Computed values

We ran r2SCAN+rVV10 on C5H12ClNO2 (space group P21, monoclinic) and found that its distance to the next valence band is 0.00 eV.
When K2NaHoCl6 (space group P21/c, monoclinic) is calculated with r2SCAN+rVV10, the electron effective mass is 11.00 m_e.
When KYS2 (space group R-3m, rhombohedral) is calculated with r2SCAN+rVV10, the electron density of states mass is 1.4 m_e, the effective density of conduction states at 300 K is 4.3e+19 per cm³, the distance to the next conduction band is 2.46 eV, the hole mass is 0.88 m_e, the hole density of states mass is 1.7 m_e and the effective density of valence states at 300 K is 5.7e+19 per cm³.
We ran r²SCAN on Mg11Ni4Sn9 (space group Cmmm, orthorhombic) and found that its electrons per atom (filled shells, Ni 3d) is 9.1, its band centre from the Fermi level (filled shells, Ni 3d) is -1.83 eV, its electrons per atom (filled shells, Sn 5s) is 1.7, its band centre from the Fermi level (filled shells, Sn 5s) is -7.47 eV, its electrons per atom (filled shells, Sn 5p) is 3.4 and its band centre from the Fermi level (filled shells, Sn 5p) is -3.04 eV.
We ran r²SCAN on ordered ScHf1.5Zr0.5 (space group C2/c, monoclinic) and found that its states at the Fermi level is 1.21 per eV per atom.
We ran r2SCAN+rVV10 on C10H4Cl6N2 (space group C2/c) and found that its formation energy is -0.06 eV/atom.
We ran r2SCAN+rVV10 on HgCdTe2 (space group P-4m2) and found that its distance to the next valence band is 0.00 eV.
We ran r²SCAN on La3Pt2Zn2Si4 (space group Immm) (remark: metallic, and in good metals electrons carry most of the heat) and found that its bulk over shear modulus is 1.94, its longitudinal sound speed is 4.73 km/s, its transverse sound speed is 2.62 km/s, its mean sound speed is 2.92 km/s, its Debye temperature is 317 K and its minimum lattice thermal conductivity is 0.74 W/(m K).